Relaxed structures from a DFT study of an O vacancy near the interface of amorphous ZrO2 on amorphous SiO2

They can include metastable forms and reference structures, such as a clean host or a free molecule. Learned potentials proposed many of the starting structures, and made any amorphous part.

A periodic cell (O149Si35Zr40, charge +1, net moment 1 μB), relaxed in HSE06:
224
Lattice="11 0 0 0 11 0 0 0 24.5741" pbc="T T T"
Zr 3.316 10.808 0.123
Si 7.9 2.437 0.302
O 6.939 3.762 0.313
Zr 8.076 7.368 0.259
O 1.23 3.225 0.606
O 6.922 1.284 0.938
Zr 4.515 7.766 0.92
O 1.425 7.729 1.01
O 1.697 0.107 1.239
O 9.242 2.814 1.158
Zr 10.565 4.537 1.2
O 6.353 8.113 1.423
O 9.07 8.782 1.404
Zr 7.239 10.122 1.522
Zr 10.752 10.513 1.485
O 8.788 5.898 1.628
O 3.632 9.289 1.805
O 3.956 0.925 1.853
O 8.934 0.231 1.975
Zr 2.163 2.004 2.138
O 0.739 5.604 2.347
O 3.716 6.648 2.361
O 4.16 3.392 2.614
O 0.104 1.27 2.692
Zr 5.625 1.969 2.76
O 0.223 9.104 2.883
Zr 1.677 7.516 3.049
O 5.83 10.801 2.952
O 7.381 2.999 3.064
Zr 9.242 1.909 3.21
O 9.83 4.065 3.301
Zr 7.946 4.969 3.342
Zr 9.377 8.269 3.449
O 7.624 9.217 3.378
O 1.461 3.255 3.542
Zr 3.715 10.392 3.512
Zr 4.108 5.107 3.741
O 6.068 5.535 3.756
O 2.483 0.904 3.953
O 10.984 7.047 4.344
O 2.823 8.672 4.331
O 8.236 0.602 4.444
Zr 0.469 4.918 4.386
O 8.4 6.681 4.446
O 2.301 5.897 4.528
O 5.395 1.645 4.702
Zr 6.676 10.144 4.913
Zr 1.245 1.941 5.206
O 10.114 2.283 5.233
O 4.668 10.155 5.241
O 9.431 9.07 5.34
O 3.988 3.869 5.409
O 7.715 4.422 5.535
O 6.199 8.19 5.525
O 4.542 6.288 5.672
O 0.372 0.12 5.803
Zr 6.611 6.251 5.832
O 1.38 3.881 5.927
O 10.26 5.263 6.066
Zr 9.286 0.304 6.154
Zr 9.915 7.262 6.243
Zr 4.153 8.359 6.199
Zr 4.564 2.203 6.456
Zr 9.145 3.597 6.675
Zr 2.857 5.122 6.688
O 7.364 10.63 6.749
O 2.542 1.625 6.752
O 8.476 1.796 7.24
O 8.163 6.79 7.166
O 0.528 7.976 7.208
O 2.849 9.691 7.398
Zr 0.89 10.014 7.356
O 3.184 7.003 7.522
O 4.976 0.528 7.631
O 6.034 2.849 7.706
O 9.87 10.319 7.874
O 3.532 3.663 8.036
O 5.132 8.696 7.962
O 0.108 2.999 8.13
O 1.343 5.448 8.156
O 5.92 5.758 8.172
Zr 6.855 0.937 8.341
O 8.892 4.238 8.563
Zr 1.911 2.216 8.679
O 1.018 0.4 8.817
Zr 1.736 7.348 8.915
Zr 4.077 10.319 9.047
Zr 7.881 6.031 9.074
Zr 5.202 3.972 9.367
Zr 10.902 4.591 9.37
O 9.875 6.455 9.419
Zr 4.971 7.351 9.441
O 3.443 1.26 9.643
O 3.252 8.474 9.742
O 0.484 8.888 9.68
O 6.134 10.402 9.701
O 8.498 1.093 9.76
O 6.993 7.583 9.928
Zr 10.173 10.779 9.861
O 3.857 5.769 10.035
O 6.052 2.185 10.171
O 6.963 4.609 10.297
O 1.456 3.501 10.435
O 1.151 6.231 10.637
Zr 8.037 2.875 10.722
O 9.133 9.256 10.8
O 9.899 3.683 11.019
O 4.07 3.617 11.132
Zr 10.486 7.649 11.06
Zr 7.11 9.337 11.135
O 10.926 0.913 11.233
O 5.163 8.316 11.442
O 3.925 10.557 11.43
Zr 4.24 1.639 11.57
Zr 2.671 5.045 11.582
Zr 0.3 2.605 12.092
O 9.031 6.639 12.069
O 7.395 10.884 12.279
Si 4.241 9.29 12.378
O 2.435 1.908 12.555
O 7.95 2.402 12.59
O 0.447 7.857 12.737
O 5.517 1.566 13.045
O 3.534 5.907 13.131
O 7.317 8.202 13.147
Si 7.075 1.168 13.193
O 1.033 4.319 13.2
O 3.019 8.693 13.253
Si 8.458 7.061 13.495
O 5.289 9.74 13.568
O 0.347 1.83 13.938
Si 1.897 1.439 14.046
O 2.12 10.881 14.217
O 7.752 5.885 14.339
Si 0.131 7.62 14.294
Si 6.22 8.654 14.31
O 9.526 7.824 14.45
O 9.647 4.161 14.459
Si 4.337 6.061 14.518
Si 0.242 4.578 14.636
O 5.395 7.307 14.57
Si 2.4 9.367 14.607
O 7.511 0.876 14.714
O 5.051 4.627 14.781
O 0.457 6.157 14.854
O 2.748 2.243 15.137
O 1.036 8.675 15.103
Si 8.404 4.774 15.327
O 7.093 9.352 15.475
O 7.195 3.854 15.94
O 3.449 6.345 15.863
O 3.432 9.341 15.858
Si 7.603 10.851 15.934
O 0.643 3.907 16.053
Si 5.575 3.973 16.171
O 4.863 2.561 16.548
Si 3.317 2.079 16.637
O 9.147 5.464 16.583
O 9.073 10.961 16.613
O 6.576 0.292 17.09
O 3.032 0.573 17.122
O 0.166 1.516 17.142
Si 4.155 6.305 17.326
Si 3.3 10.009 17.328
Si 0.785 3.015 17.387
O 5.068 4.956 17.379
O 2.389 2.96 17.641
O 5.216 7.504 17.58
Si 9.895 0.733 17.778
Si 8.864 5.803 18.122
O 7.552 6.678 18.207
O 2.261 9.133 18.212
O 4.616 9.964 18.214
Si 6.1 10.481 18.38
O 3.032 6.545 18.469
O 9.04 1.867 18.602
O 0.025 3.558 18.733
O 10.096 6.633 18.73
Si 6.397 7.639 18.672
O 6.978 9.15 18.676
O 8.574 4.45 18.946
O 10.318 10.641 18.897
Si 2.522 7.897 19.235
Si 9.54 3.231 19.34
O 6.151 0.443 19.641
O 1.167 7.561 19.991
Si 10.61 7.248 20.118
O 5.911 7.198 20.161
O 3.581 8.332 20.404
Si 9.911 10.233 20.406
O 9.845 8.625 20.512
O 8.489 10.873 20.835
Si 7.034 0.551 20.957
O 9.426 3.126 20.974
O 7.049 2.132 21.229
Si 4.719 7.512 21.197
O 10.393 6.135 21.288
O 0.036 10.85 21.408
O 4.014 6.131 21.719
Si 8.151 3.024 21.977
O 6.238 10.822 22.157
O 7.444 4.431 22.417
O 5.37 8.34 22.459
O 0.787 1.968 22.842
Si 0.538 0.343 22.852
O 2.395 4.154 22.916
Si 10.554 6.397 22.872
Si 3.608 5.23 22.995
O 0.954 7.241 22.99
Si 6.128 9.603 23.171
O 8.461 2.219 23.365
O 4.894 4.363 23.409
O 9.315 7.275 23.364
Si 1.883 2.811 23.702
Si 6.447 4.724 23.676
O 10.607 5.134 23.889
O 2.974 8.873 23.895
O 7.495 9.268 23.965
O 3.06 1.78 24.12
O 3.217 6.378 24.148
Si 2.009 7.595 24.12
O 10.654 10.762 24.055
O 6.467 6.248 24.181
O 5.251 10.072 24.474

A periodic cell (O149Si35Zr40, charge +1, net moment 1 μB), relaxed in HSE06:
224
Lattice="11 0 0 0 11 0 0 0 24.5741" pbc="T T T"
O 6.986 3.658 0.12
Si 7.971 2.374 0.245
Zr 8.016 7.327 0.223
Zr 3.437 10.932 0.256
O 1.206 3.278 0.61
Zr 4.292 7.733 0.835
O 7.005 1.265 0.984
O 9.276 2.821 1.133
O 0.975 8.46 1.105
O 1.658 0.321 1.202
Zr 10.571 4.61 1.227
O 6.206 8.023 1.208
O 9.095 8.743 1.445
Zr 7.273 10.122 1.5
O 8.711 5.908 1.654
Zr 10.908 10.402 1.65
O 9.069 0.198 1.853
O 4 0.975 1.93
O 3.546 9.391 1.868
Zr 2.229 2.145 2.156
O 0.666 5.816 2.333
O 3.47 6.776 2.438
O 4.122 3.433 2.605
Zr 5.65 2.013 2.809
O 0.144 1.287 2.908
O 5.86 10.841 2.988
O 7.384 3.03 3.064
Zr 9.254 1.897 3.157
Zr 1.616 7.667 3.169
O 0.119 9.31 3.243
O 9.812 4.11 3.289
Zr 7.894 4.992 3.349
O 7.497 9.106 3.291
O 1.443 3.405 3.489
Zr 9.283 8.252 3.458
Zr 3.752 10.472 3.56
Zr 4.01 5.169 3.735
O 5.985 5.527 3.752
O 2.523 1.009 3.966
O 8.241 0.553 4.357
Zr 0.393 5.01 4.396
O 10.917 7.127 4.4
O 2.761 8.774 4.43
O 8.345 6.672 4.472
O 2.209 5.995 4.593
O 5.327 1.72 4.711
Zr 6.708 10.059 4.911
Zr 1.149 1.98 5.123
O 10.02 2.321 5.234
O 4.715 10.162 5.27
O 3.883 3.913 5.387
O 9.185 9.085 5.363
O 7.654 4.429 5.556
O 6.166 8.154 5.556
O 4.465 6.312 5.669
O 0.299 0.158 5.763
O 1.279 3.908 5.895
Zr 6.535 6.21 5.873
Zr 9.217 0.356 6.139
O 10.189 5.327 6.082
Zr 4.122 8.386 6.225
Zr 9.818 7.322 6.285
Zr 4.461 2.243 6.455
O 2.434 1.655 6.727
Zr 9.11 3.634 6.689
Zr 2.77 5.166 6.679
O 7.301 10.689 6.736
O 8.402 1.842 7.23
O 8.086 6.794 7.192
O 0.464 8.048 7.2
Zr 0.857 10.086 7.316
O 2.805 9.716 7.405
O 4.894 0.572 7.629
O 3.165 7.023 7.564
O 5.942 2.889 7.699
O 9.832 10.356 7.846
O 3.45 3.695 8.024
O 5.089 8.743 7.977
O 0.049 3.048 8.136
O 1.266 5.507 8.13
O 5.861 5.773 8.163
Zr 6.779 0.983 8.325
O 8.834 4.254 8.594
Zr 1.849 2.249 8.662
O 0.961 0.431 8.809
Zr 1.668 7.402 8.906
Zr 7.825 6.052 9.1
Zr 4.024 10.355 9.057
Zr 5.133 4 9.372
Zr 10.857 4.634 9.383
O 9.825 6.498 9.403
Zr 4.902 7.374 9.434
O 3.382 1.302 9.642
O 8.438 1.12 9.74
O 3.19 8.506 9.749
O 0.425 8.925 9.703
O 6.08 10.449 9.696
Zr 10.119 10.798 9.843
O 6.93 7.616 9.912
O 3.818 5.787 10.062
O 5.994 2.219 10.165
O 6.892 4.635 10.304
O 1.409 3.541 10.436
O 1.103 6.26 10.62
Zr 7.999 2.905 10.698
O 9.076 9.278 10.789
O 9.855 3.724 11.03
Zr 10.431 7.671 11.059
Zr 7.055 9.367 11.118
O 10.853 0.949 11.217
O 4.013 3.646 11.156
O 5.112 8.335 11.42
O 3.885 10.582 11.418
Zr 4.203 1.666 11.564
Zr 2.629 5.079 11.617
O 8.962 6.637 12.031
Zr 0.261 2.631 12.082
O 7.353 10.894 12.283
Si 4.188 9.303 12.355
O 2.384 1.912 12.531
O 7.917 2.418 12.565
O 0.401 7.798 12.739
O 5.484 1.585 13.037
O 7.271 8.2 13.121
Si 7.043 1.191 13.183
O 1.003 4.348 13.2
O 3.492 5.893 13.208
O 2.948 8.694 13.193
Si 8.399 7.045 13.466
O 5.233 9.74 13.551
O 0.318 1.871 13.937
Si 1.857 1.431 14.021
O 2.025 10.864 14.162
O 7.716 5.863 14.319
Si 0.078 7.592 14.298
Si 6.184 8.667 14.287
O 9.473 7.788 14.43
O 9.649 4.191 14.542
Si 4.341 6.052 14.573
O 5.375 7.317 14.569
Si 2.322 9.355 14.55
O 7.485 0.906 14.705
Si 0.248 4.58 14.661
O 5.075 4.623 14.808
O 0.448 6.158 14.906
O 2.773 2.164 15.107
O 0.964 8.68 15.08
Si 8.388 4.816 15.366
O 7.074 9.376 15.432
O 3.375 9.301 15.774
Si 7.663 10.847 15.886
O 7.226 3.834 15.952
O 3.541 6.331 15.974
O 0.697 3.883 16.052
Si 5.609 3.913 16.168
O 9.189 10.905 16.444
O 4.944 2.461 16.451
Si 3.401 2.003 16.583
O 9.024 5.592 16.635
O 0.296 1.426 17.044
O 6.765 0.274 17.148
O 3.153 0.514 17.124
Si 0.895 2.929 17.335
Si 3.368 9.939 17.255
O 5.078 4.801 17.432
Si 4.293 6.228 17.414
Si 10.007 0.635 17.64
O 2.497 2.904 17.583
O 5.495 7.286 17.65
O 4.777 9.765 17.959
Si 8.975 5.724 18.233
O 2.358 9.123 18.221
Si 6.188 10.373 18.332
O 9.157 1.748 18.484
O 3.216 6.576 18.571
O 0.173 3.404 18.716
O 7.758 6.599 18.723
O 7.095 9.082 18.693
O 10.311 6.451 18.768
O 10.393 10.521 18.756
O 8.735 4.288 18.916
Si 6.532 7.571 18.853
Si 9.687 3.06 19.287
Si 2.641 7.927 19.285
O 6.066 0.293 19.63
O 1.289 7.559 20.026
Si 10.748 7.181 20.131
O 5.926 7.296 20.333
Si 9.951 10.159 20.266
O 9.947 8.562 20.439
O 3.639 8.455 20.467
O 8.502 10.737 20.668
Si 7.06 0.427 20.87
O 9.624 2.863 20.912
O 7.189 1.998 21.128
Si 4.691 7.575 21.327
O 0.018 10.89 21.28
O 10.542 6.165 21.381
O 3.92 6.228 21.788
Si 8.337 2.809 21.903
O 6.313 10.754 22.124
O 7.722 4.258 22.258
Si 0.906 0.227 22.562
O 5.3 8.371 22.644
O 0.902 1.821 22.95
O 2.5 4.152 22.98
O 5.107 4.255 22.985
Si 3.784 5.196 23.042
Si 10.587 6.534 22.95
O 0.936 7.446 23.172
Si 6.15 9.635 23.232
O 8.57 2.024 23.333
Si 6.624 4.597 23.41
O 9.335 7.423 23.369
Si 1.941 2.838 23.756
O 0.467 10.098 23.757
O 6.769 6.114 23.857
O 10.607 5.262 23.957
O 2.903 9.018 24.017
O 7.531 9.325 24.017
Si 1.321 8.666 24.117
O 3.15 1.889 24.264
O 3.761 6.121 24.36
O 5.312 10.242 24.5

A periodic cell (O149Si35Zr40), relaxed in HSE06:
224
Lattice="11 0 0 0 11 0 0 0 24.5741" pbc="T T T"
Zr 3.339 10.92 0.123
O 6.955 3.643 0.176
Zr 7.936 7.342 0.236
Si 7.975 2.384 0.284
O 1.131 3.36 0.642
Zr 4.234 7.712 0.809
O 7.011 1.255 0.989
O 9.261 2.842 1.182
Zr 10.543 4.627 1.241
O 6.15 8.111 1.181
O 0.972 8.353 1.158
O 1.652 0.295 1.276
O 9.061 8.739 1.412
Zr 7.275 10.133 1.482
Zr 10.899 10.362 1.582
O 8.666 5.96 1.699
O 9.083 0.196 1.838
O 3.539 9.384 1.812
O 4.014 0.962 1.885
Zr 2.267 2.156 2.091
O 0.649 5.815 2.353
O 3.454 6.756 2.436
O 4.144 3.44 2.599
Zr 5.64 2 2.772
O 0.147 1.327 2.954
O 5.865 10.828 2.962
O 7.372 3.022 3.07
Zr 9.265 1.888 3.161
Zr 1.587 7.662 3.162
O 0.076 9.287 3.218
O 9.804 4.119 3.306
O 7.498 9.097 3.277
Zr 7.878 4.975 3.36
Zr 9.27 8.222 3.425
O 1.484 3.426 3.478
Zr 3.749 10.469 3.483
Zr 3.999 5.162 3.726
O 5.977 5.532 3.753
O 2.561 1.025 3.939
O 8.236 0.536 4.35
Zr 0.402 4.993 4.396
O 10.904 7.112 4.405
O 2.744 8.774 4.409
O 8.331 6.661 4.496
O 2.209 5.983 4.618
O 5.348 1.701 4.694
Zr 6.697 10.056 4.884
Zr 1.153 1.967 5.056
O 10.011 2.312 5.238
O 4.703 10.147 5.222
O 9.181 9.067 5.346
O 3.897 3.9 5.389
O 6.162 8.152 5.545
O 7.642 4.413 5.566
O 0.296 0.143 5.722
O 4.466 6.306 5.661
O 1.281 3.876 5.896
Zr 6.533 6.21 5.864
Zr 9.216 0.336 6.118
O 10.19 5.308 6.092
Zr 4.116 8.379 6.187
Zr 9.81 7.314 6.263
Zr 4.463 2.207 6.416
O 2.439 1.62 6.697
Zr 9.109 3.617 6.671
Zr 2.772 5.144 6.665
O 7.3 10.668 6.722
O 8.405 1.819 7.224
O 8.086 6.783 7.196
O 0.465 8.036 7.186
Zr 0.869 10.076 7.263
O 2.811 9.687 7.396
O 3.162 7.007 7.544
O 4.893 0.541 7.618
O 5.941 2.853 7.684
O 9.848 10.326 7.82
O 3.452 3.662 8.018
O 5.09 8.71 7.96
O 1.272 5.488 8.134
O 0.064 3.018 8.15
O 5.864 5.744 8.155
Zr 6.783 0.953 8.304
Zr 1.867 2.218 8.624
O 8.846 4.218 8.596
O 0.974 0.397 8.775
Zr 1.674 7.39 8.877
Zr 4.025 10.327 9.042
Zr 7.836 6.018 9.083
Zr 5.145 3.967 9.346
Zr 10.87 4.606 9.382
O 9.824 6.461 9.43
Zr 4.91 7.35 9.418
O 3.384 1.262 9.649
O 8.452 1.081 9.721
O 3.202 8.479 9.743
O 0.437 8.903 9.698
O 6.082 10.412 9.683
Zr 10.14 10.757 9.814
O 6.936 7.57 9.918
O 3.833 5.752 10.034
O 6.009 2.181 10.153
O 6.906 4.597 10.29
O 1.434 3.516 10.431
O 1.123 6.251 10.622
Zr 8.026 2.873 10.666
O 9.088 9.232 10.762
O 9.883 3.675 11.024
O 4.039 3.612 11.14
Zr 10.471 7.653 11.067
Zr 7.07 9.335 11.096
O 10.883 0.904 11.192
O 5.128 8.311 11.431
O 3.905 10.557 11.447
Zr 4.247 1.636 11.554
Zr 2.645 5.045 11.576
Zr 0.296 2.579 12.064
O 9.069 6.596 12.106
O 7.391 10.867 12.244
Si 4.234 9.288 12.384
O 2.43 1.881 12.54
O 7.951 2.39 12.539
O 0.451 7.91 12.735
O 5.532 1.549 13.039
O 3.517 5.888 13.146
O 7.322 8.164 13.1
Si 7.095 1.155 13.16
O 1.018 4.313 13.175
O 3.034 8.686 13.286
Si 8.48 7.061 13.508
O 5.311 9.728 13.555
O 0.352 1.818 13.921
Si 1.901 1.423 14.034
O 2.12 10.867 14.243
Si 0.144 7.643 14.288
Si 6.245 8.63 14.273
O 7.779 5.916 14.4
O 9.54 7.857 14.448
O 9.653 4.171 14.498
Si 4.343 6.052 14.518
Si 0.25 4.584 14.616
O 5.403 7.297 14.551
Si 2.428 9.36 14.645
O 7.601 0.843 14.662
O 5.072 4.623 14.779
O 0.455 6.166 14.821
O 2.775 2.217 15.117
O 1.064 8.658 15.133
Si 8.426 4.792 15.377
O 7.171 9.305 15.408
O 3.486 6.345 15.882
O 3.475 9.338 15.884
Si 7.675 10.805 15.875
O 0.696 3.919 16.021
O 7.218 3.851 15.95
Si 5.6 3.964 16.165
O 4.904 2.54 16.519
Si 3.361 2.057 16.612
O 9.123 10.903 16.613
O 9.146 5.463 16.657
O 6.584 0.213 16.976
O 3.083 0.561 17.128
O 0.219 1.506 17.06
Si 0.839 3 17.336
Si 4.198 6.293 17.345
O 5.095 4.934 17.38
Si 3.368 10.004 17.363
O 2.439 2.953 17.603
O 5.264 7.483 17.625
Si 9.982 0.7 17.743
Si 8.886 5.764 18.214
O 2.331 9.118 18.236
O 4.68 9.998 18.268
Si 6.198 10.455 18.328
O 7.54 6.578 18.364
O 9.111 1.835 18.54
O 3.088 6.531 18.494
O 7.043 9.107 18.646
O 0.099 3.522 18.694
O 10.105 6.625 18.8
Si 6.42 7.615 18.753
O 10.493 10.674 18.888
O 8.66 4.388 19.02
Si 9.639 3.158 19.33
Si 2.583 7.882 19.267
O 6.447 0.488 19.5
O 1.234 7.499 19.998
Si 10.673 7.251 20.165
O 5.92 7.266 20.258
O 3.607 8.359 20.44
Si 10.161 10.279 20.432
O 9.998 8.675 20.524
Si 7.23 0.474 20.885
O 8.741 10.925 20.858
O 9.607 2.949 20.95
O 7.18 2.02 21.293
Si 4.695 7.518 21.29
O 10.442 6.188 21.369
O 0.335 10.832 21.408
O 3.958 6.158 21.761
O 6.363 10.588 21.901
Si 8.354 2.867 21.981
O 7.709 4.306 22.339
O 5.3 8.318 22.599
Si 1.206 0.224 22.75
Si 10.473 6.524 22.95
O 0.868 1.86 23.009
O 2.454 4.16 22.963
O 5.076 4.2 23.021
Si 3.761 5.161 23.037
Si 6.117 9.633 23.142
O 0.826 7.41 23.197
O 9.197 7.397 23.336
O 8.625 2.081 23.395
Si 6.574 4.583 23.475
Si 1.866 2.889 23.793
O 0.388 10.024 23.914
O 10.486 5.254 23.956
O 6.654 6.093 23.958
O 2.858 8.884 24.035
O 7.467 9.357 24.003
Si 1.262 8.603 24.159
O 3.712 6.088 24.347
O 5.217 10.356 24.28
O 3.067 2.028 24.47

A periodic cell (O149Si35Zr40, charge -1, net moment 1 μB), relaxed in HSE06:
224
Lattice="11 0 0 0 11 0 0 0 24.5741" pbc="T T T"
O 6.92 3.615 0.125
Zr 7.962 7.307 0.241
Si 7.948 2.362 0.252
O 1.119 3.398 0.655
Zr 4.253 7.823 0.836
O 6.998 1.219 0.97
O 1.605 0.37 1.144
O 9.243 2.825 1.134
O 0.899 8.343 1.085
Zr 10.539 4.655 1.235
O 6.198 8.018 1.281
O 9.046 8.69 1.448
Zr 7.277 10.074 1.515
Zr 10.932 10.335 1.475
O 8.662 5.846 1.612
O 9.112 0.167 1.829
O 3.981 0.913 1.878
Zr 2.252 2.14 2.07
O 3.256 9.126 2.106
O 0.631 5.867 2.35
O 3.475 6.659 2.415
O 4.191 3.41 2.59
Zr 5.633 1.958 2.744
O 0.184 1.426 2.957
O 7.37 3.013 3.036
O 5.821 10.774 2.953
Zr 9.28 1.881 3.115
Zr 1.724 7.724 3.115
O 0.153 9.331 3.174
O 9.824 4.116 3.292
Zr 7.892 4.96 3.324
O 7.551 9.146 3.338
O 1.552 3.482 3.474
Zr 9.358 8.296 3.466
Zr 3.706 10.462 3.503
Zr 4.012 5.132 3.704
O 5.996 5.533 3.745
O 2.553 1.031 3.946
O 8.236 0.56 4.344
Zr 0.428 5.049 4.364
O 8.358 6.68 4.44
O 10.943 7.158 4.433
O 2.248 5.987 4.62
O 2.693 8.761 4.592
O 5.387 1.668 4.692
Zr 6.667 10.111 4.888
Zr 1.15 2.019 5.026
O 10.006 2.323 5.232
O 4.673 10.168 5.241
O 3.915 3.889 5.4
O 9.26 9.099 5.386
O 7.652 4.425 5.537
O 6.164 8.191 5.533
O 0.304 0.181 5.694
O 4.498 6.305 5.67
Zr 6.56 6.25 5.79
O 1.286 3.903 5.892
Zr 9.228 0.362 6.106
O 10.204 5.318 6.07
Zr 4.11 8.378 6.193
Zr 9.85 7.318 6.266
Zr 4.479 2.198 6.399
Zr 9.11 3.635 6.636
O 2.451 1.629 6.683
Zr 2.786 5.153 6.651
O 7.312 10.686 6.725
O 8.417 1.837 7.23
O 8.094 6.781 7.168
O 0.477 8.057 7.223
Zr 0.894 10.095 7.206
O 2.821 9.687 7.436
O 4.907 0.547 7.633
O 3.183 7.007 7.563
O 5.948 2.859 7.683
O 9.883 10.354 7.814
O 3.456 3.672 8.025
O 5.103 8.727 7.985
O 1.272 5.512 8.13
O 0.085 3.019 8.156
O 5.859 5.749 8.192
Zr 6.802 0.963 8.306
Zr 1.883 2.219 8.6
O 8.871 4.244 8.564
O 1.008 0.385 8.752
Zr 1.689 7.41 8.89
Zr 7.832 6.014 9.059
Zr 4.035 10.331 9.05
Zr 5.153 3.975 9.336
Zr 10.878 4.617 9.365
O 9.815 6.469 9.447
Zr 4.928 7.357 9.42
O 3.392 1.276 9.649
O 8.46 1.079 9.734
O 0.441 8.906 9.749
O 6.109 10.422 9.698
O 3.216 8.482 9.771
Zr 10.181 10.745 9.799
O 6.958 7.574 9.928
O 3.83 5.766 10.043
O 6.013 2.184 10.159
O 6.93 4.585 10.284
O 1.439 3.536 10.433
O 1.119 6.259 10.622
Zr 8.027 2.858 10.687
O 9.097 9.25 10.775
O 9.877 3.684 11.017
O 4.048 3.624 11.137
Zr 10.455 7.645 11.076
Zr 7.086 9.349 11.1
O 10.907 0.923 11.165
O 5.154 8.321 11.443
O 3.916 10.567 11.433
Zr 4.248 1.651 11.541
Zr 2.648 5.057 11.557
Zr 0.3 2.598 12.041
O 9.031 6.63 12.141
O 7.377 10.856 12.306
Si 4.231 9.294 12.367
O 2.426 1.888 12.525
O 7.945 2.377 12.564
O 0.434 7.87 12.753
O 5.513 1.564 13.045
O 3.522 5.89 13.139
Si 7.069 1.159 13.194
O 1.009 4.319 13.18
O 7.311 8.208 13.17
O 3.005 8.685 13.23
Si 8.458 7.089 13.55
O 5.262 9.743 13.575
O 0.34 1.827 13.902
Si 1.885 1.421 14.008
O 2.079 10.86 14.204
Si 0.127 7.623 14.306
Si 6.204 8.667 14.311
O 7.775 5.933 14.446
O 9.639 4.162 14.491
Si 4.341 6.053 14.51
O 9.531 7.869 14.49
Si 0.239 4.569 14.617
O 5.381 7.314 14.567
Si 2.401 9.353 14.589
O 7.511 0.883 14.728
O 5.089 4.632 14.771
O 0.431 6.15 14.853
O 2.767 2.199 15.097
O 1.059 8.647 15.125
Si 8.431 4.789 15.39
O 7.071 9.372 15.483
O 3.463 9.331 15.813
O 3.462 6.314 15.866
Si 7.648 10.85 15.942
O 0.686 3.884 16.015
O 7.219 3.856 15.97
Si 5.597 3.954 16.155
O 4.91 2.517 16.478
Si 3.364 2.042 16.585
O 9.149 10.92 16.573
O 9.194 5.421 16.667
O 3.092 0.548 17.101
O 0.24 1.476 17.092
O 6.705 0.291 17.17
Si 0.849 2.979 17.336
Si 4.17 6.261 17.328
Si 3.362 9.982 17.293
O 5.051 4.892 17.378
O 2.453 2.94 17.584
O 5.255 7.436 17.581
Si 9.968 0.698 17.746
O 4.705 9.922 18.128
Si 8.905 5.761 18.211
O 2.32 9.114 18.174
O 7.528 6.53 18.281
Si 6.187 10.402 18.396
O 9.107 1.856 18.52
O 3.057 6.523 18.468
O 7.048 9.05 18.632
O 0.117 3.515 18.693
Si 6.414 7.561 18.702
O 10.082 6.673 18.802
O 10.398 10.663 18.911
O 8.692 4.405 19.049
Si 2.573 7.893 19.222
Si 9.656 3.157 19.333
O 6.201 0.258 19.727
O 1.227 7.54 19.972
O 5.907 7.189 20.194
Si 10.671 7.277 20.173
O 3.633 8.383 20.353
Si 10.075 10.297 20.468
O 9.995 8.688 20.571
O 9.631 2.935 20.949
O 8.603 10.841 20.882
Si 7.127 0.471 21.007
O 7.196 2.063 21.148
Si 4.707 7.544 21.227
O 10.456 6.195 21.358
O 0.213 10.95 21.41
O 3.935 6.229 21.752
Si 8.342 2.864 21.939
O 7.701 4.299 22.303
O 6.33 10.863 22.267
O 5.37 8.398 22.451
Si 1.2 0.305 22.698
Si 10.528 6.537 22.943
O 0.881 1.957 22.987
O 2.434 4.289 22.997
O 5.056 4.26 22.988
Si 3.765 5.254 23.049
O 0.887 7.427 23.128
Si 6.092 9.623 23.244
O 8.559 2.045 23.343
Si 6.568 4.591 23.44
O 9.259 7.402 23.364
Si 1.858 2.987 23.795
O 10.552 5.258 23.933
O 6.689 6.104 23.894
O 0.347 10.017 23.858
O 7.475 9.307 24.034
Si 1.269 8.634 24.111
O 2.862 8.938 24.062
O 3.791 6.204 24.342
Zr 3.337 0.082 24.482
O 3.094 2.172 24.466
O 5.166 10.009 24.527
